CaCoRuP2 (F222)
functional: PET-OMat-S (machine-learned potential)
cell volume per atom: 15.3 Å³ per atom

Y2ScAlN4 (C2/m), La substituting for Y, 1 in 8
functional: r²SCAN
remark: doubtful: the cells may differ in a second way, such as a distortion that only some of them made, so their differences needn't come from the stated change
a-axis length: 10.83 Å
cell length b: 3.283 Å
cell parameter along the c axis: 5.872 Å
average distance from the dopant site to its 6 nearest neighbors: 2.531 Å
atomic volume change ΔΩ/Ω_0: 4.975 %

Ba2Pd3In (R-3m), neutral palladium-site vacancy, 24-atom cell, from the pure elements
functional: r2SCAN+SOC
remark: doubtful: it includes the strain energy of another functional's geometry
defect formation enthalpy ΔH_f: 1.17 eV

GeHfO3 (R3m), vanadium substitutional on hafnium, 1 in 9
functional: r²SCAN
remark: doubtful: it includes the strain energy of another functional's geometry
substitution energy E_sub: 4.14 eV

CaRh4P3 (P4/mmm), neutral phosphorus-site vacancy (8-fold site), 32-atom cell
functional: r²SCAN
mean density of states in a window of roughly ±0.4 eV centred on E_F: 0.332 states/eV per atom

Ge2Si3 (C2/c), (001) surface, 9.3 Å film, hydrogen-capped
functional: HSE
ionisation energy: 5.19 eV

Zr5TeS3 (Cm)
functional: GGA-PBEsol
calculated electronic band gap: 0.00 eV

Rh3Pt5 (C2)
functional: r2SCAN+SOC
mean density of states in a window of roughly ±0.4 eV centred on E_F: 1.460 states/eV per atom